(Mg, Sn) co-doped layered hexagonal AlN with 8.33% Mg and 8.33% Sn on the cation sites, layers held flat, stress-free, Al₄₀Mg₄Sn₄N₄₈ SQS supercell, one configuration
functional: r2SCAN meta-GGA
remark: not checked against measurements
relative energy with respect to the wurtzite phase: 226.0 meV per formula unit

bare Si(100), with buckled dimers (p(2×2)), Si atom (in C8H21N2Si; bonded to H and 2 N, and to Si of the surface) of reacted SiH2(NHtBu)2 (split into C8H21N2Si (on Si) and H (on Si)), coverage 0.42 per nm²
functional: HSE06 ΔSCF on r²SCAN+rVV10 geometries
remark: its lab check passed, but had no case like this; other products may be lower
EB(Si 2p3/2) (adsorbate-free surface E_vac = 0, calibrated to one experimental line): 106.25 eV
ΔEB(Si 2p3/2) relative to the substrate line: 1.96 eV

monoclinic hafnium oxide (space group P2₁/c), hydrogen-yttrium pair (Hᵢ–Y_Hf), μ_tot(q = +1) = 1 μB, μ_tot(q = 0) = 0 μB
functional: HSE06 + one-dimensional multiphonon theory
remark: the host also self-traps holes; from an extrapolated curve; such values missed their lab check badly, and real capture can be far faster
direct MPE hole capture cross section at 300 K (initial charge 0): 5.2e-16 cm²
direct MPE hole capture cross section at 150 K (initial charge 0): 5.4e-17 cm²
direct MPE hole capture cross section at 450 K (initial charge 0): 1.5e-15 cm²
direct multiphonon hole capture coefficient at 300 K for the defect in charge state 0: 3.5e-09 cm³/s
local Arrhenius activation energy of the cross-section for capturing a hole at charge 0, near 300 K: 0.08 eV

interstitial H in amorphous In2O3 (in cells of 150 atoms), number of atoms: 150, sample index: 5
functional: r2SCAN meta-GGA
remark: a learned potential made the glass; not checked against measurements
average site energy over all O sites, referenced to the lowest-energy configuration found, q = +1: 0.82 eV
σE over all O sites, q = +1: 0.35 eV

product complex for the gas-phase ligand-exchange reaction GaF₃ + SiH₂I₂ → GaF₂I + SiH₂FI, spin singlet
functional: r²SCAN-D4//ωB97X-D3(BJ)
remark: not checked against measurements
H − H(separated reactants) at 298 K: -160.8 kJ mol⁻¹

gas-phase ligand exchange TaH3Cp2 + Al(CH3)3 → TaH2(CH3)Cp2 + AlH(CH3)2
functional: ωB97M-V//ωB97X-D3(BJ)
remark: not checked against measurements
enthalpy change of the reaction at 298 K: 67.9 kJ mol⁻¹
Gibbs free energy of the products relative to the reactants at 100 °C and 1 bar: 69.4 kJ mol⁻¹
Gibbs free energy of the products relative to the reactants at 200 °C and 1 bar: 69.3 kJ mol⁻¹
Gibbs free energy of the products relative to the reactants at 300 °C and 1 bar: 69.2 kJ mol⁻¹
Gibbs free energy of the products relative to the reactants at 400 °C and 1 bar: 69.0 kJ mol⁻¹

4H-SiC (space group P63mc), Mg on Si's site next to interstitial O, in its lowest form at each charge
functional: r2SCAN meta-GGA
remark: not checked against measurements
defect relaxation volume in charge state -1 at EF = E_VBM: 16.8 Å3
charge-state -1 relaxation volume, Fermi level pinned to the conduction band edge: 16.4 Å3
strain derivative of the defect formation energy, dE_f/dε, for biaxial tension in the (001) plane, q = -1, EF at the VBM: -309 meV/%
minimum ∂E_form/∂ε over orientations, uniaxial tension along [100] with lateral relaxation, charge state -1, Fermi level at Ev: -140 meV/%
formation energy change per unit tensile strain under [100] uniaxial stress, highest value over orientations, q = -1, EF at the valence band maximum: -90 meV/%

p(2×2) asymmetric-dimer reconstruction of clean Ge(100), Cl atom (in Cl3Ti; bonded to Ti; Cl-Ti 2.17 Å) of the adsorbed product of the step TiCl4 → TiCl3* + Cl*, surface coverage 0.78 nm⁻²
functional: HSE06 ΔSCF on r²SCAN+rVV10 geometries
remark: not checked against measurements; the product may have lower forms; less sure, as electrons probably drifted into a level that the hole pulls down
chemical shift ΔEb of the chlorine 2p3/2 binding energy relative to chlorine bonded to titanium in TiCl₄ vapour: -2.56 eV

a-In–Ga–Zn–O with cation ratio In:Ga:Zn = 10:1:1, O atom (neighbours Ga at 1.84 Å (which has 4 O), Zn at 2.07 Å (5 O), In at 2.14 Å (5 O)), quenched sample no. 5, free of defects, convolved with a 1 eV broadening function, energies calibrated on the observed peak of ZnO
functional: r²SCAN with a full core hole
remark: not checked against measurements; a learned potential made the glass
cross section at the 1st of 3 maxima in the O K-edge NEXAFS spectrum: 1.17 Mb
O K-edge XANES peak height (absolute cross section, 2nd of 3 peaks): 0.90 Mb
absolute height of the 3rd of 3 oxygen K-edge absorption peaks: 0.46 Mb

La₂Si₂O₇ in the amorphous state, reaction Si-O + HF → Si-F + H-O of one molecule with one Si-O bond, one scissile bond (1.61 Å, chosen for a low TS), attacked Si center bound to 4 O, leaving-group O to 1 Si and 2 La at 121° and 125° to the scissile bond
functional: PBE0-D3(BJ) on r²SCAN+rVV10 geometries
remark: a learned potential made the glass; the attacked bond doesn't fully break
calculated band gap Eg at Γ for the transition structure: 7.04 eV
calculated supercell band gap at Γ in the product state: 7.05 eV

bare NiSi(010), in the setting Pnma, whose b is the shortest axis, Cl atom (bonded to In, and to Ni of the surface) of intact adsorbed InCl3, coverage 0.89 per nm²
functional: RPBE ΔSCF on r²SCAN+rVV10 geometries
remark: its lab check passed, but had no case like this; the thin slab distorts; the surface is metastable, as it has a lower form; partly dissociated, with a bond stretched by over 18%; at best metastable, as a reacted form is lower
Cl 2p3/2 core-level binding energy relative to EF (calibrated against one experimental peak): 198.26 eV

beta-silicon nitride, sulfur on the nitrogen site (S_N), N 2c site on the threefold axis, -1 charge state
functional: r2SCAN meta-GGA
minimum sulfur–silicon separation r_min: 2.03 Å
k_stretch(S–Si) for the nearest Si: 17.1 eV/Å²
d(S–Si) for the 2nd closest Si atom: 2.05 Å
bond-stretching force constant between sulfur and its 2nd closest silicon atom: 16.0 eV/Å²
distance between S and its 3rd closest Si neighbor: 3.08 Å
k_stretch(S–Si) for the 3rd nearest Si: 0.9 eV/Å²